{"formula": "gaseous SiEtCl", "case": "name: chloro(ethyl)silicon", "xc": "binary-encounter-Bethe (BEB) theory on G0W0 levels//ωB97X-D3(BJ)", "remark": "not checked against measurements", "electron impact energy at maximum σ_ion [eV]": 66}
{"formula": "gaseous BCl2(OtBu)", "case": "name: (tert-butoxy)dichloroborane", "xc": "binary-encounter-Bethe (BEB) theory on G0W0 levels//ωB97X-D3(BJ)", "remark": "not checked against measurements", "electron impact energy at maximum σ_ion [eV]": 75}
{"formula": "gaseous AlH(iPr)", "case": "name: hydrido(isopropyl)aluminium", "xc": "binary-encounter-Bethe (BEB) theory on G0W0 levels//ωB97X-D3(BJ)", "remark": "not checked against measurements", "electron impact energy at maximum σ_ion [eV]": 64}
{"formula": "gaseous CHBrI", "case": "name: bromoiodomethyl radical", "xc": "binary-encounter-Bethe (BEB) theory on G0W0 levels//ωB97X-D3(BJ)", "remark": "not checked against measurements", "electron impact energy at maximum σ_ion [eV]": 59}